Computed values

α-quartz SiO2(0001) with 9.7 F per nm², etch step (*O)2SiF2 + CHF3(g) → (*O)SiF3 + *OCHF2 (CHF3 breaking the Si-O back bond), 1.44 nm² cell / r2SCAN+rVV10 (remark: charges from the smooth valence density) / Σq_Bader (gas-derived atoms, TS) -0.07 e / q_Bader summed over the atoms from the gas (adsorbed product state) -0.24 e